crystal & system & method & remark & result \\
\hline
bare cubic TaN(100), distorted & surface Ta atom (bonded to 5 N, and to O of the adsorbate; 0.6 Å below the adsorbate-free surface's top heavy atom) beside intact adsorbed EtOH, coverage 0.65 per nm² & PBEsol ΔSCF on r2SCAN+rVV10 geometries & its lab check passed, but had no case like this; the thin slab distorts; the surface is metastable, as it has a lower form; the slab is probably too thin, so it may be 0.4 eV off; its calibration, in a metal, may not carry over & Ta 4f7/2 core-electron binding energy (CEBE) from E$_{F}$ on a scale anchored to one measured line 23.79 eV \\
bare Ta(110) slab & surface Ta atom (bonded to H and 10 Ta; level with the adsorbate-free surface's top heavy atom; one of 2 alike) beside reacted H2O (split into OH (on Ta) and H (on Ta)), adsorbed at a surface density of 0.81 × 10¹⁴ per cm² & RPBE ΔSCF on r2SCAN+rVV10 geometries & other products may be lower & Ta 4f7/2 core-electron binding energy (CEBE) from E$_{F}$ on a scale anchored to one measured line 22.00 eV; Ta 4f7/2 chemical shift referenced to the substrate's own Ta 4f7/2 line 0.43 eV \\
TiSi$_{2}$(001) (Strukturbericht C54, clean surface) & Ta atom (in C12H29N3Ta; bonded to 3 N, and to 2 Si and Ti of the surface) of reacted Ta(NtBu)(NEt2)3 (split into C12H29N3Ta (on Si and Ti) and C4H10N (on Si and Ti)), adsorbed at a surface density of 0.64 × 10¹⁴ per cm² & r2SCAN ΔSCF on r2SCAN+rVV10 geometries & its lab check passed, but had no case like this; the thin slab distorts; the surface is metastable, as it has a lower form; its calibration, in a metal, may not carry over; other products may be lower; less sure for a transition metal in a compound & Ta 4f7/2 core-electron binding energy (CEBE) from E$_{F}$ on a scale anchored to one measured line 23.35 eV \\
bare Mo(110) & Ta atom (in C8H24N4Ta; bonded to 4 N, and to 2 Mo of the surface) of reacted Ta(NMe2)5 (split into C8H24N4Ta (on Mo) and C2H6N (on Mo)), coverage 0.89 per nm² & r2SCAN ΔSCF on r2SCAN+rVV10 geometries & its lab check passed, but had no case like this; its calibration, in a metal, may not carry over; other products may be lower; less sure for a transition metal in a compound & Ta 4f7/2 core-electron binding energy (CEBE) from E$_{F}$ on a scale anchored to one measured line 23.65 eV \\
gaseous pentamethoxotantalum (Ta(OMe)5) & Ta atom (bonded to 5 O), gas phase, single molecule & RPBE ΔSCF on r2SCAN+rVV10 geometries & its lab check passed, but lacked some of these elements; its calibration, in a metal, may not carry over; less sure for a transition metal in a compound & Ta 4f7/2 CEBE (vs. vacuum, calibrated to one measured line) 30.92 eV \\
amorphous HfO2 with 6.7 OH per nm² & Ta atom (bonded to 5 Cl, and to O of the surface) of intact adsorbed TaCl5, coverage 0.84 per nm² & PBEsol ΔSCF on r2SCAN+rVV10 geometries & its lab check passed, but had no case like this; one small patch, and a learned potential made the glass; its calibration, in a metal, may not carry over; a bond of the surface opens; less sure for a transition metal in a compound & binding energy E$_{b}$ of the tantalum 4f7/2 level with respect to the vacuum level of the surface without adsorbates (calibrated to one measured line) 30.55 eV \\
silanol-terminated SiO$_{2}$ (α-cristobalite, (101) face) with 4.9 single ≡Si–OH sites per nm² & Ta atom (in Cl3HOTa; bonded to O and 3 Cl, and to 2 O of the surface) of the adsorbed product of the step O-TaCl4* + H2O → O-TaCl3(OH)* + HCl (earlier: TaCl5 binds at O-H and loses Cl as HCl), adsorbed at a surface density of 0.61 × 10¹⁴ per cm² & r2SCAN ΔSCF on r2SCAN+rVV10 geometries & its lab check passed, but had no case like this; its calibration, in a metal, may not carry over; the product may have lower forms; less sure for a transition metal in a compound & binding energy E$_{b}$ of the tantalum 4f7/2 level with respect to the vacuum level of the surface without adsorbates (calibrated to one measured line) 33.23 eV \\
Ru(0001) with one hcp-bound O atom per four top-layer Ru atoms (2×2 periodicity) & Ta atom (bonded to 5 F, and to O of the surface) of intact adsorbed TaF5, adsorbed at a surface density of 0.99 × 10¹⁴ per cm² & r2SCAN ΔSCF on r2SCAN+rVV10 geometries & its lab check passed, but had no case like this; its calibration, in a metal, may not carry over; less sure for a transition metal in a compound & Ta 4f7/2 core-electron binding energy (CEBE) from E$_{F}$ on a scale anchored to one measured line 26.60 eV \\
CoSi$_{2}$(111) without adsorbates, its outer trilayer consisting of one Co plane between two Si planes & Ta atom (bonded to 5 Cl, and to Co and 3 Si of the surface) of intact adsorbed TaCl5, adsorbed at a surface density of 0.91 × 10¹⁴ per cm² & RPBE ΔSCF on r2SCAN+rVV10 geometries & its lab check passed, but had no case like this; its calibration, in a metal, may not carry over; at best metastable, as a reacted form is lower; less sure for a transition metal in a compound & Ta 4f7/2 core-electron binding energy (CEBE) from E$_{F}$ on a scale anchored to one measured line 24.49 eV \\
hydroxylated α-Al$_{2}$O$_{3}$(0001) (15.3 bridging OH/nm²) & Ta atom (in C8H24N4Ta; bonded to 4 N, and to O of the surface) of the adsorbed product of the step O-H* + Ta(NMe2)5 → O-Ta(NMe2)4* + HNMe2, adsorbed at a surface density of 0.73 × 10¹⁴ per cm² & HSE06 ΔSCF on r2SCAN+rVV10 geometries & its lab check passed, but had no case like this; its calibration, in a metal, may not carry over; the product may have lower forms; less sure for a transition metal in a compound & binding energy E$_{b}$ of the tantalum 4f7/2 level with respect to the vacuum level of the surface without adsorbates (calibrated to one measured line) 28.91 eV \\
bare Ir(111) & Ta atom (bonded to 5 N, and to 2 Ir of the surface) of intact adsorbed Ta(NMe2)5, coverage 0.98 per nm² & PBEsol ΔSCF on r2SCAN+rVV10 geometries & its lab check passed, but had no case like this; partly dissociated, with a bond stretched by over 18%; its calibration, in a metal, may not carry over; less sure for a transition metal in a compound & Ta 4f7/2 core-electron binding energy (CEBE) from E$_{F}$ on a scale anchored to one measured line 24.04 eV \\
bare TaC(100) & surface Ta atom (bonded to 6 C; 2.3 Å below the surface's top heavy atom; one of 13 alike) & PBEsol ΔSCF on r2SCAN+rVV10 geometries & its lab check passed, but had no case like this; its calibration, in a metal, may not carry over & Ta 4f7/2 core-electron binding energy (CEBE) from E$_{F}$ on a scale anchored to one measured line 23.30 eV \\
amorphous Ta$_{2}$O$_{5}$ with 4.7 OH groups/nm² & - & r2SCAN ΔSCF on r2SCAN+rVV10 geometries & its lab check passed, but had no case like this; one small patch, and a learned potential made the glass; the surface is metastable, as it has a lower form; its calibration, in a metal, may not carry over & Ta 4f7/2 core ionization energy at an interior site around 6 Å deep (from the vacuum level, calibrated to one experimental peak) 31.09 eV \\
bare (100)-oriented silicon surface with asymmetric dimers in a primitive (2×2) pattern & Ta atom (in C8H24N4Ta; bonded to 4 N, and to Si of the surface) of reacted Ta(NMe2)5 (split into C6H18N3Ta (on Si) and 2 × C2H6N (on Si)), adsorbed at a surface density of 0.85 × 10¹⁴ per cm² & PBEsol ΔSCF on r2SCAN+rVV10 geometries & its lab check passed, but had no case like this; its calibration, in a metal, may not carry over; other products may be lower; less sure, as electrons probably drifted into a level that the hole pulls down; less sure for a transition metal in a compound & binding energy E$_{b}$ of the tantalum 4f7/2 level with respect to the vacuum level of the surface without adsorbates (calibrated to one measured line) 29.67 eV \\
bare Rh(111) slab & Ta atom (bonded to 5 Cl, and to 3 Rh of the surface) of intact adsorbed TaCl5, adsorbed at a surface density of 1.01 × 10¹⁴ per cm² & PBEsol ΔSCF on r2SCAN+rVV10 geometries & its lab check passed, but had no case like this; its calibration, in a metal, may not carry over; less sure for a transition metal in a compound & Ta 4f7/2 core-electron binding energy (CEBE) from E$_{F}$ on a scale anchored to one measured line 24.04 eV \\
amorphous InGaZnO$_{4}$ with 6.9 OH groups/nm² & Ta atom (bonded to 5 Cl, and to O of the surface) of intact adsorbed TaCl5, adsorbed at a surface density of 0.86 × 10¹⁴ per cm² & PBEsol ΔSCF on r2SCAN+rVV10 geometries & its lab check passed, but had no case like this; one small patch, and a learned potential made the glass; the surface is metastable, as it has a lower form; its calibration, in a metal, may not carry over; at best metastable, as a reacted form is lower; a bond of the surface opens; less sure, as electrons probably drifted into a level that the hole pulls down; less sure for a transition metal in a compound & binding energy E$_{b}$ of the tantalum 4f7/2 level with respect to the vacuum level of the surface without adsorbates (calibrated to one measured line) 30.73 eV \\
(0001)-oriented β-Si$_{3}$N$_{4}$ with surface concentrations of 6.0 × 10¹⁴ NH$_{2}$/cm² and 6.0 × 10¹⁴ NH/cm² & Ta atom (bonded to 5 Cl, and to N of the surface) of intact adsorbed TaCl5, adsorbed at a surface density of 0.67 × 10¹⁴ per cm² & r2SCAN ΔSCF on r2SCAN+rVV10 geometries & its lab check passed, but had no case like this; its calibration, in a metal, may not carry over; a bond of the surface opens; less sure, as electrons probably drifted into a level that the hole pulls down; less sure for a transition metal in a compound & binding energy E$_{b}$ of the tantalum 4f7/2 level with respect to the vacuum level of the surface without adsorbates (calibrated to one measured line) 29.89 eV \\
gaseous tantalum pentabromide (TaBr5) & Ta atom (bonded to 5 Br), gas phase, single molecule & r2SCAN ΔSCF on r2SCAN+rVV10 geometries & its lab check passed, but lacked some of these elements; its calibration, in a metal, may not carry over; less sure for a transition metal in a compound & Ta 4f7/2 CEBE (vs. vacuum, calibrated to one measured line) 33.16 eV \\
bare (110) face of NiAl & Ta atom (bonded to 5 F, and to Ni of the surface) of intact adsorbed TaF5, adsorbed at a surface density of 1.08 × 10¹⁴ per cm² & PBEsol ΔSCF on r2SCAN+rVV10 geometries & its lab check passed, but had no case like this; its calibration, in a metal, may not carry over; less sure for a transition metal in a compound & Ta 4f7/2 core-electron binding energy (CEBE) from E$_{F}$ on a scale anchored to one measured line 25.45 eV \\